First-principles data

| Compound | Case | Functional | Remark | Isotropic ¹⁷O hyperfine constant A_iso [MHz] | ¹⁷O anisotropic hfi parameter (A∥ − a)/2 [MHz] | ¹⁷O quadrupole coupling constant [MHz] | Integrated spin magnetization in the atom's Voronoi volume [electrons] |
|---|---|---|---|---|---|---|---|
| corundum (Al2O3) | sulfur on the oxygen site, charge +1, spin 1/2, about C2 symmetry, nucleus: O with 4 Al at 1.84 to 2.06 Å, 2.74 Å from the atom with the most spin, mean of 2 alike | DD-PBE0 on HSE06 geometries | this charge is never the stable one | -3.43 | -2.24 | 2.50 | 0.011 |